First-principles data

α-lead monoxide, +3% biaxial strain in the (110) plane
functional: optB88-vdW
lowest q = 0 optical phonon frequency ν$_{opt}$ (minus sign if imaginary): 76.23 1/cm

In$_{4}$N$_{3}$As (P3m1)
functional: GGA-PBEsol
lowest q = 0 optical phonon frequency ν$_{opt}$ (minus sign if imaginary): 33.12 1/cm

TiZrHfN$_{3}$ (P$\bar{6}$m2)
functional: PET-MAD-S 1.6 (machine-learned potential)
lowest q = 0 optical phonon frequency ν$_{opt}$ (minus sign if imaginary): 76.45 1/cm

Ga$_{3}$InPSb$_{3}$ (Pmm2)
functional: GGA-PBEsol
lowest q = 0 optical phonon frequency ν$_{opt}$ (minus sign if imaginary): 35.75 1/cm

Cu$_{2}$LiSi (Fm$\bar{3}$m)
functional: WC
lowest q = 0 optical phonon frequency ν$_{opt}$ (minus sign if imaginary): 142.1 1/cm

BiSbOS$_{2}$ (Ima2)
functional: GGA-PBEsol
lowest q = 0 optical phonon frequency ν$_{opt}$ (minus sign if imaginary): -114.0 1/cm

PtHfS$_{4}$ (P$\bar{3}$m1), -1% biaxial strain in the (0001) plane
functional: HSE06+D3
lowest q = 0 optical phonon frequency ν$_{opt}$ (minus sign if imaginary): 21.69 1/cm

Al$_{2}$VHf$_{3}$C$_{2}$ (P3m1)
functional: MACE-MPA-0 (machine-learned potential)
lowest q = 0 optical phonon frequency ν$_{opt}$ (minus sign if imaginary): 55.09 1/cm

Cu$_{2}$Ni$_{3}$Y (P6/mmm), +1.5% biaxial strain in the (0001) plane
functional: MACE-MPA-0 (machine-learned potential)
lowest q = 0 optical phonon frequency ν$_{opt}$ (minus sign if imaginary): 60.68 1/cm

In3Al3NP5 (P3m1), at 3 GPa
functional: PET-OMat-S (machine-learned potential)
lowest q = 0 optical phonon frequency ν$_{opt}$ (minus sign if imaginary): 35.76 1/cm

Cu2Ga2Se3Te (C2), +3.6% shear strain between [100] and [010]
functional: GGA-PBEsol
lowest q = 0 optical phonon frequency ν$_{opt}$ (minus sign if imaginary): 59.76 1/cm

Zn$_{2}$CuTi$_{3}$ (P4mm)
functional: PET-OMat-S (machine-learned potential)
lowest q = 0 optical phonon frequency ν$_{opt}$ (minus sign if imaginary): 100.4 1/cm

Ti$_{3}$N$_{4}$ (titanium(IV) nitride) (C2/m)
functional: MACE-MPA-0 (machine-learned potential)
lowest q = 0 optical phonon frequency ν$_{opt}$ (minus sign if imaginary): 106.4 1/cm

Au$_{2}$Mg$_{2}$Ba (I4/mmm)
functional: PET-OMat-S (machine-learned potential)
lowest q = 0 optical phonon frequency ν$_{opt}$ (minus sign if imaginary): 63.19 1/cm

CdNaKS$_{2}$ (I$\bar{4}$m2)
functional: r²SCAN
lowest q = 0 optical phonon frequency ν$_{opt}$ (minus sign if imaginary): 31.91 1/cm
ε$_{∞}$ (isotropic average): 4.146
static refractive index n(0) averaged over directions: 2.036

Sr$_{2}$GeO$_{4}$ (strontium orthogermanate) (P2$_{1}$/m), at 6 GPa
functional: r²SCAN
lowest q = 0 optical phonon frequency ν$_{opt}$ (minus sign if imaginary): 36.58 1/cm
ε$_{∞}$ (isotropic average): 3.196
static refractive index n(0) averaged over directions: 1.788

Bi$_{2}$Sr$_{3}$O$_{8}$ (R$\bar{3}$m), on the lattice of Sr3V2O8
functional: GGA-PBEsol
lowest q = 0 optical phonon frequency ν$_{opt}$ (minus sign if imaginary): -187.8 1/cm

Mn$_{2}$B (dimanganese boride) (I4/mcm), at 8 GPa
functional: HSE12s
lowest q = 0 optical phonon frequency ν$_{opt}$ (minus sign if imaginary): -423.9 1/cm

Al$_{4}$Ag (R$\bar{3}$m), -2% uniaxial strain along [11-20]
functional: EAM (force field)
lowest q = 0 optical phonon frequency ν$_{opt}$ (minus sign if imaginary): 54.06 1/cm

MnGe$_{2}$SeTe$_{2}$ (P3m1)
functional: r2SCAN+rVV10
remark: not the ground state
lowest q = 0 optical phonon frequency ν$_{opt}$ (minus sign if imaginary): 46.93 1/cm

Sr$_{2}$Se$_{3}$ (I4$_{1}$md), at 2 GPa
functional: HSE
lowest q = 0 optical phonon frequency ν$_{opt}$ (minus sign if imaginary): 21.47 1/cm

Ag2TlInI4 (P2/m), on the lattice of Na2TlInI4
functional: r²SCAN
lowest q = 0 optical phonon frequency ν$_{opt}$ (minus sign if imaginary): -29.20 1/cm
ε$_{∞}$ (isotropic average): 5.851
static refractive index n(0) averaged over directions: 2.419

CuNiSb$_{2}$ (P$\bar{3}$m1), -2% biaxial strain in the (11-20) plane
functional: CHGNet 0.3.0 (machine-learned potential)
lowest q = 0 optical phonon frequency ν$_{opt}$ (minus sign if imaginary): 68.88 1/cm

GaAuSe$_{2}$ (P4$_{2}$/m), -1% biaxial strain in the (110) plane
functional: HSE
lowest q = 0 optical phonon frequency ν$_{opt}$ (minus sign if imaginary): 44.08 1/cm

PbSc$_{2}$ (P6$_{3}$/mmc)
functional: GGA-PBEsol
lowest q = 0 optical phonon frequency ν$_{opt}$ (minus sign if imaginary): 56.53 1/cm

NbTlO$_{4}$ (Pnc2)
functional: GGA-PBEsol
lowest q = 0 optical phonon frequency ν$_{opt}$ (minus sign if imaginary): 84.63 1/cm
ε$_{∞}$ (isotropic average): 6.476
static refractive index n(0) averaged over directions: 2.545

LaAg2Al2 (I4/mmm), +3% uniaxial strain along [110]
functional: r²SCAN
lowest q = 0 optical phonon frequency ν$_{opt}$ (minus sign if imaginary): 51.24 1/cm

Al2B2P3Sb (R3m)
functional: PET-MAD-S 1.6 (machine-learned potential)
lowest q = 0 optical phonon frequency ν$_{opt}$ (minus sign if imaginary): 77.52 1/cm
lattice thermal conductivity (κ$_{xx}$ + κ$_{yy}$ + κ$_{zz}$)/3 at 300 K: 35.78 W/mK
lattice thermal conductivity perpendicular to the c axis at 300 K: 45.01 W/mK
lattice thermal conductivity parallel to c (300 K): 17.32 W/mK
isotropic average of the lattice thermal conductivity tensor at 300 K in the absence of isotopic disorder: 36.46 W/mK

Cu2TlGaS4 (I-4)
functional: MACE-MPA-0 (machine-learned potential)
lowest q = 0 optical phonon frequency ν$_{opt}$ (minus sign if imaginary): 67.48 1/cm

HfV2Rh9 (P-3m1), -0.8% biaxial strain in the (0001) plane
functional: GGA-PBEsol
lowest q = 0 optical phonon frequency ν$_{opt}$ (minus sign if imaginary): 98.16 1/cm

TiHf$_{5}$S$_{6}$ (P$\bar{6}$2m), +2% biaxial strain in the (0001) plane
functional: PET-OMAD-S (machine-learned potential)
lowest q = 0 optical phonon frequency ν$_{opt}$ (minus sign if imaginary): 112.9 1/cm

TlAgTe (Pnma), +1.6% biaxial strain in the (001) plane
functional: r²SCAN
lowest q = 0 optical phonon frequency ν$_{opt}$ (minus sign if imaginary): 19.40 1/cm